Compound & Case & Method & Remark & Lattice thermal conductivity at 300 K with a boundary scattering length of 20 nm [W/(m·K)] & Lattice thermal conductivity at 300 K with a boundary scattering length of 100 nm [W/(m·K)] & Lattice thermal conductivity at 300 K with a boundary scattering length of 1000 nm [W/(m·K)] \\
\hline
4H-SiC & oxygen dopant on a carbon site (O$_{\mathrm{C}}$), 4H polytype, C(h) site, q = +2, no phonon-carrier scattering, defect concentration 1×10²⁰ cm⁻³, directionally averaged & r2SCAN + T-matrix and Boltzmann transport & this method missed its lab check on dopants that give free carriers; the defect's scattering is probably a little low & 27.2 & 62.9 & 120 \\